Calculated properties

With SOGGA, we obtain for orthorhombic FeAlGa (#43) a transverse sound velocity v$_t$ of the polycrystalline aggregate of 3.699 km/s and a Debye temperature (elastic) of 528.2 K.

Calculations on monoclinic Ag$_2$HgCl$_2$Br$_2$ (#5) with PBEsol yield a transverse sound velocity v$_t$ of the polycrystalline aggregate of 0.778 km/s and a Debye temperature (elastic) of 84.98 K.

Calculations on tetragonal In$_3$Al$_2$P$_5$ (#119) with PBEsol yield a transverse sound velocity v$_t$ of the polycrystalline aggregate of 3.052 km/s and a Debye temperature (elastic) of 355.1 K.

Calculations on Co4As2P2SeS3 (P1) with PET-OMat-S (machine-learned potential) yield a transverse sound velocity v$_t$ of the polycrystalline aggregate of 4.080 km/s and a Debye temperature (elastic) of 553.9 K.

Calculations on rhombohedral BaSr$_3$O$_3$ (#160) with MACE-MPA-0+D3(BJ) (machine-learned potential) yield a transverse sound velocity v$_t$ of the polycrystalline aggregate of 1.704 km/s and a Debye temperature (elastic) of 187.3 K.

Calculations on orthorhombic Ca$_3$MgAsSe$_2$Cl (#71) with PBE0 yield a transverse sound velocity v$_t$ of the polycrystalline aggregate of 3.001 km/s and a Debye temperature (elastic) of 339.3 K.

With GFN1-xTB (tight binding), we obtain for tetragonal B$_2$NP (#122) a transverse sound velocity v$_t$ of the polycrystalline aggregate of 8.025 km/s and a Debye temperature (elastic) of 1280 K.

With PBEsol, we obtain for orthorhombic Ca$_2$SiGeO$_6$ (#26) a transverse sound velocity v$_t$ of the polycrystalline aggregate of 3.482 km/s and a Debye temperature (elastic) of 490.0 K.

Calculations on Al4AsP3 (P3m1) with LDA yield a transverse sound velocity v$_t$ of the polycrystalline aggregate of 4.063 km/s and a Debye temperature (elastic) of 491.3 K.

Calculations on InGaAl3N5 (R3m) with PBEsol yield a transverse sound velocity v$_t$ of the polycrystalline aggregate of 4.415 km/s and a Debye temperature (elastic) of 646.7 K.

With PBEsol, we obtain for monoclinic Ba$_3$MoO$_6$ (#12) a transverse sound velocity v$_t$ of the polycrystalline aggregate of 1.887 km/s and a Debye temperature (elastic) of 249.9 K.

With PBEsol, we obtain for monoclinic Rb$_2$CaPbO$_4$ (#10) a transverse sound velocity v$_t$ of the polycrystalline aggregate of 2.601 km/s and a Debye temperature (elastic) of 337.6 K.

With PET-MAD-S 1.6 (machine-learned potential), we obtain for tetragonal Th$_4$N$_4$Br$_3$Cl (#107) a transverse sound velocity v$_t$ of the polycrystalline aggregate of 2.198 km/s and a Debye temperature (elastic) of 261.4 K.

With PBEsol, we obtain for MnCo2FeN (P4/mmm) a transverse sound velocity v$_t$ of the polycrystalline aggregate of 3.949 km/s and a Debye temperature (elastic) of 607.3 K.

Calculations on monoclinic Fr$_2$Ag$_5$AuS$_4$ (#12) with PET-MAD-S 1.6 (machine-learned potential) (remark: doubtful: it relaxed to a cell whose proportions differ from the given one's by over 8%) yield a transverse sound velocity v$_t$ of the polycrystalline aggregate of 1.128 km/s and a Debye temperature (elastic) of 117.9 K.

With PBEsol, we obtain for triclinic AgTlSnCl$_3$F$_3$ (#1) a transverse sound velocity v$_t$ of the polycrystalline aggregate of 0.924 km/s and a Debye temperature (elastic) of 107.0 K.

Calculations on trigonal InGa$_3$Al$_2$P$_6$ (#156) with PBEsol yield a transverse sound velocity v$_t$ of the polycrystalline aggregate of 3.480 km/s and a Debye temperature (elastic) of 417.4 K.

With PET-OMat-S (machine-learned potential), we obtain for monoclinic NaAuBaTeSe (#3) a transverse sound velocity v$_t$ of the polycrystalline aggregate of 1.222 km/s and a Debye temperature (elastic) of 126.2 K.

Calculations on orthorhombic Li$_3$AlP$_2$ (#72) with PBEsol yield a transverse sound velocity v$_t$ of the polycrystalline aggregate of 3.518 km/s and a Debye temperature (elastic) of 462.7 K.

With PBEsol, we obtain for WTa2CN2 (Cm) a transverse sound velocity v$_t$ of the polycrystalline aggregate of 4.128 km/s and a Debye temperature (elastic) of 619.6 K.

Calculations on rhombohedral Nd$_2$Ir$_3$Pt (#166) with MACE-MPA-0 (machine-learned potential) yield a transverse sound velocity v$_t$ of the polycrystalline aggregate of 1.892 km/s and a Debye temperature (elastic) of 236.4 K.

With PBEsol, we obtain for triclinic FrCsBr$_2$Cl$_2$ (#2) a transverse sound velocity v$_t$ of the polycrystalline aggregate of 1.090 km/s and a Debye temperature (elastic) of 105.0 K.

With PBEsol, we obtain for monoclinic Sr$_2$CaMoO$_6$ (#12) a transverse sound velocity v$_t$ of the polycrystalline aggregate of 3.176 km/s and a Debye temperature (elastic) of 443.7 K.

With PET-OMAD-S (machine-learned potential), we obtain for cubic Ca$_3$InPd$_4$ (#229) a transverse sound velocity v$_t$ of the polycrystalline aggregate of 1.792 km/s and a Debye temperature (elastic) of 223.8 K.